DFT results

Task: estimate the HSE06 hybrid DFT result for a Si dangling bond (backed by two O and one Si) with added OH near the interface of SiO2 on Si(001) (model 2) (0.9 Å into the amorphous SiO2 from interface 1) (remark: one site in one model; the defect moves or rebonds away from this site; the site was built around H, so may be tight; a lower structure may be missing; not checked against measurements).
Answer: ΔEb (positive if bound) relative to a free OH radical for EF = E_VBM(Si) 3.62 eV, energy released on binding a free OH radical, Fermi level at the middle of the Si band gap 4.18 eV and binding energy (positive if bound) relative to a free OH radical, Fermi level at the CBM of Si 4.75 eV

Task: estimate the HSE06 hybrid DFT result for a Si dangling bond (backed by one Ge, one O and one Si) with added OH near the interface of SiO2 on Si0.5Ge0.5(001) strained to Si (0.7 Å into the Si0.5Ge0.5 from interface 2) (remark: one site in one model; the site was built around H, so may be tight; a lower structure may be missing; not checked against measurements).
Answer: BE relative to a free OH radical (positive = bound), charge state 0 initial and final 4.37 eV, Eb(OH) relative to the isolated OH radical, Eb > 0 if bound, EF = EV of Si₀.₅Ge₀.₅ 4.26 eV, OH binding energy vs. the free radical, positive when bound, EF at Si₀.₅Ge₀.₅ mid-gap 4.37 eV and binding energy (positive if bound) relative to a free OH radical, Fermi level at the CBM of Si₀.₅Ge₀.₅ 4.37 eV